DFT results

DFT (PBE) run on LaFeRhGe4 (space group Pnma) finished: lattice parameter a = 17.49 Å, cell parameter along the b axis = 4.250 Å, length of lattice vector c = 6.687 Å